LAK on r2SCAN geometries predicts that an O atom (bonded to 1 In, 1 Ga and 1 Zn at 1.83 to 2.07 Å) in amorphous indium gallium zinc oxide with an atomic ratio of In:Ga:Zn = 1:3:2 (quenched sample no. 5, free of defects) (remark: such values missed their lab check; a learned potential made the glass) has a C_Q(¹⁷O) of 4.90 MHz.
ωB97X-D3(BJ) predicts that gaseous SiF3 has a molecular dipole moment of 1.17 D.